DFT results

the reaction Mo(CH2CHCH2)* → Mo(CH2CHCH)* + H* on Mo(110)
functional: harmonic transition-state theory on r²SCAN+rVV10//rev-vdW-DF2
remark: the same calculation in rev-vdW-DF2 missed its lab check on barriers
log10 of the forward rate constant in s⁻¹ at 200 °C: 5.0
log10 of the forward rate constant in s⁻¹ at 300 °C: 6.5
log10 of the forward rate constant in s⁻¹ at 400 °C: 7.5
common logarithm of the rate constant of the back reaction in s⁻¹ per site, at 300 °C and unit coverages: 2.9

the reaction Cu(dmap)2* → Cu(dmap)* + dmap* on Al-terminated θ-CuAl2(001), dmap: 1-dimethylamino-2-propoxide
functional: harmonic transition-state theory on r²SCAN+rVV10//rev-vdW-DF2
remark: the same calculation in rev-vdW-DF2 missed its lab check on barriers; the saddle has no imaginary mode on a rigid slab
log10 of the forward rate constant in s⁻¹ at 200 °C: 12.6
log10 of the forward rate constant in s⁻¹ at 300 °C: 12.6
log10 of the forward rate constant in s⁻¹ at 400 °C: 12.5
common logarithm of the rate constant of the back reaction in s⁻¹ per site, at 300 °C and unit coverages: -1.1
log10 of the reaction probability per gas-surface collision at 300 °C: 0.0